Computed values

When a Ga atom (bonded to 4 O; 3.01 Å from the defect) at an O vacancy holding one H (charge +1; as H on metal; the missing O was bonded to 2 In and 1 Ga; nearest metals Ga at 1.8 Å, In at 2.1 Å, In at 2.2 Å, Ga at 3.1 Å and Ga at 3.2 Å) in amorphous multicomponent oxide with In, Ga and Zn cations in a mole ratio of 1:3:2 is calculated with LAK on r2SCAN geometries (remark: such values missed their lab check; a learned potential made the glass; the sign means little, as η is near 1), the quadrupole coupling C_Q of ⁷¹Ga is 20.5 MHz.

When a Ga atom (bonded to 4 O; 3.44 Å from the defect) at an O vacancy (charge 0; the missing O was bonded to 2 In and 1 Ga; nearest metals Ga at 1.5 Å, In at 1.8 Å, In at 2.4 Å, Zn at 3.2 Å and Zn at 3.2 Å) in amorphous InGaZnO4 cooled from the melt at 3 K/ps is calculated with HSE06 on r2SCAN geometries (remark: such values missed their lab check; a learned potential made the glass; the sign means little, as η is near 1), the quadrupole coupling C_Q of ⁷¹Ga is 15.9 MHz.

We ran HSE06 on r2SCAN geometries on a Ga atom (bonded to 4 O at 1.83 to 1.86 Å) (the highest in coupling of 3 such) in amorphous multicomponent oxide with In, Ga and Zn cations in a mole ratio of 2:2:1 (quenched structure 8, no defects) (remark: such values missed their lab check; a learned potential made the glass) and found that its quadrupole coupling C_Q of ⁷¹Ga is 12.1 MHz.

When a Ga atom (bonded to 4 O; 3.70 Å from the defect) at an O vacancy (charge 0; the missing O was bonded to 1 In and 2 Ga; nearest metals Ga at 1.6 Å, Ga at 1.8 Å, In at 2.2 Å, Ga at 3.2 Å and Ga at 3.5 Å) in amorphous indium-gallium oxide (1:2 In:Ga) is calculated with LAK on r2SCAN geometries (remark: such values missed their lab check; a learned potential made the glass), the quadrupole coupling C_Q of ⁷¹Ga is -15.8 MHz.